Calculations on zirconium oxide (ZrO₂) (P4₂/nmc) (under uniaxial strain of +2% in the [110] direction) with PET-OMat-S (machine-learned potential) yield an E_strained − E_unstrained of 5.397 meV per atom and a tension-positive uniaxial stress of 7.482 GPa.
With PET-OMAD-S (machine-learned potential), we obtain for RbSn₂AsBr₂ (P6̄m2) (shear strain of +1.5% between the [11̄00] and [112̄0] directions) an E_strained − E_unstrained of 0.144 meV per atom and a tangential stress of 0.104 GPa.
Calculations on sodium lithium sulfide (NaLiS₂) (P6₃/mmc) (biaxial ε∥ = -1.5%, (0001) plane) with PET-OMAD-S (machine-learned potential) yield an E_strained − E_unstrained of 2.023 meV per atom and a ⟨σ∥⟩ (tension positive) of -1.165 GPa.
With MACE-MPA-0 (machine-learned potential), we obtain for barium calcium titanium oxide (BaCaTi₂O₆) (P4mm) (biaxial ε∥ = -2%, (001) plane) an E_strained − E_unstrained of 1.778 meV per atom and a ⟨σ∥⟩ (tension positive) of -0.392 GPa.
With PET-OMat-S (machine-learned potential), we obtain for LiScSTe (Pmm2) (-3% biaxial strain in the (001) plane, other dimensions held) an E_strained − E_unstrained of 19.49 meV per atom and a ⟨σ∥⟩ (tension positive) of -4.838 GPa.
With GFN1-xTB (tight binding), we obtain for a 2D form of C (uniaxial strain εyy = -1%, y in-plane and ⊥ shortest lattice vector) (remark: doubtful: the k-mesh, or the interpolation on it, may be too coarse) an E_strained − E_unstrained of 2.407 meV per atom and an in-plane uniaxial stress (+ tensile, − compressive) of -3.244 N/m.
Calculations on ScTaCl8 (P2) (+2% biaxial strain in the (001) plane) with LDA (remark: doubtful: it includes the strain energy of another functional's geometry) yield an E_strained − E_unstrained of 8.765 meV per atom.
Calculations on cadmium zinc oxide (CdZn₃O₄) (Amm2) (biaxial ε∥ = +1%, (001) plane) with PBE yield an E_strained − E_unstrained of 0.551 meV per atom and a ⟨σ∥⟩ (tension positive) of 0.784 GPa.
With PET-OMAD-S+D3(BJ) (machine-learned potential), we obtain for Bi2Sb2Se3Te3 (R3m) (+2% uniaxial strain along [11-20]) an E_strained − E_unstrained of 1.227 meV per atom and a tension-positive uniaxial stress of 0.689 GPa.
With PET-MAD-S 1.6 (machine-learned potential), we obtain for the Ca-La-Sn compound Ca₃La₃Sn₂ (Pmmm) (biaxial ε∥ = -3%, (001) plane) an E_strained − E_unstrained of 13.56 meV per atom and a ⟨σ∥⟩ (tension positive) of -2.427 GPa.
With EAM (force field), we obtain for Cu (Fm-3m) (+1.6% uniaxial strain along [110]) an E_strained − E_unstrained of 1.073 meV per atom and a tension-positive uniaxial stress of 1.745 GPa.
With EAM (force field), we obtain for the Ti-Mo compound TiMo (Cmmm) (under uniaxial strain of -1.6% in the [010] direction) (remark: doubtful: it relaxed to a cell whose proportions differ from the given one's by over 8%) an E_strained − E_unstrained of 2.948 meV per atom and a tension-positive uniaxial stress of -3.559 GPa.